## La2CuZn4Si3 (space group No. 115)
r2SCAN results
theoretical density: 6.23 g/cm3

## La4Ga3Sn (space group Pmm2)
r2SCAN results
theoretical density: 6.26 g/cm3

## Zr4CrBi2 (space group No. 140)
r2SCAN results
theoretical density: 8.14 g/cm3

## AgTiWO6 (space group C2/c)
r2SCAN results
theoretical density: 6.66 g/cm3

## Sr5Cr3O12F (space group No. 4)
r2SCAN+U results
theoretical density: 4.19 g/cm3

## Sc4C2O (space group No. 166)
r2SCAN results
remark: elastically unstable
theoretical density: 3.59 g/cm3

## EuNiIO6 (space group No. 149)
r2SCAN results
theoretical density: 6.25 g/cm3

## Ba3GeO (space group No. 74)
r2SCAN+rVV10 results
theoretical density: 5.46 g/cm3

## BaSr4Ti5O15 (space group No. 123)
r2SCAN results
theoretical density: 5.31 g/cm3
measured: Ba0.2Sr0.8TiO3 (alloy, cubic perovskite, Pm-3m): density 5.317 g/cm³ (ceramic, X-ray (theoretical) density from measured unit cell volume, X-ray diffraction)

## BiV5O10 (space group No. 1)
r2SCAN+U results
theoretical density: 5.67 g/cm3

## NbV2Se4S2 (space group No. 156)
r2SCAN+rVV10 results
theoretical density: 5.08 g/cm3

## C22H24N4O4Zn (space group No. 2)
r2SCAN+rVV10 results
theoretical density: 1.48 g/cm3

## Ce2SnS5 (space group No. 55)
r2SCAN results
theoretical density: 5.22 g/cm3

## Na2Nb3Cl9 (space group C2/m)
r2SCAN results
theoretical density: 3.24 g/cm3

## Tl2Cu2S3 (space group No. 62)
r2SCAN results
theoretical density: 6.77 g/cm3

## BaIn4F12 (space group No. 229)
r2SCAN results
theoretical density: 4.25 g/cm3

## Ag6SeS2 (space group No. 12)
r2SCAN results
remark: elastically unstable
theoretical density: 6.22 g/cm3

## LiCr3Cl8 (space group No. 166)
r2SCAN+U+rVV10 results
theoretical density: 2.91 g/cm3

## Sc4NiAl (space group No. 216)
r2SCAN results
theoretical density: 3.63 g/cm3

## Ba2SrPd4Sn3 (space group P-4m2)
r2SCAN results
theoretical density: 7.32 g/cm3

## Sr2Pt3ZnSb4 (space group No. 115)
r2SCAN results
theoretical density: 9.23 g/cm3

## Nb3Te2Se4 (space group No. 156)
r2SCAN+rVV10 results
theoretical density: 6.30 g/cm3

## Hf2Co7 (space group No. 69)
r2SCAN results
theoretical density: 11 g/cm3

## LaMgAgAu (space group F-43m)
r2SCAN results
theoretical density: 8.36 g/cm3